Calculated properties

According to RPBE//rev-vdW-DF2, HCO adsorbed on Al-terminated γ-TiAl(110) (remark: the same calculation in rev-vdW-DF2 missed its lab check; some starts fell apart, so it may be short-lived) has a formation energy (against CH4(g), H2O(g) and H2(g)) of 1.69 eV. At the optB88-vdW//rev-vdW-DF2 level, MoO2(HCl)NCl adsorbed on the Mo/N-terminated (001) surface of β-Mo2N (remark: the same calculation in rev-vdW-DF2 missed its lab check; some starts fell apart, so it may be short-lived) shows a formation energy (against Mo(s), HCl(g), NH3(g), H2O(g) and H2(g)) of -4.51 eV. At the r2SCAN+rVV10//rev-vdW-DF2 level, cyclo[CH2CH2CH2CH2CH2CH] adsorbed on Si-terminated tetragonal MoSi2(112) (remark: the same calculation in rev-vdW-DF2 missed its lab check) shows a formation energy (against CH4(g) and H2(g)) of 3.62 eV. According to rev-vdW-DF2, surface-bound CHCHCHCHCC on silicon-terminated tetragonal WSi2(112) (remark: this method missed its lab check; the surface itself rearranges) has a formation energy (against CH4(g) and H2(g)) of 7.03 eV.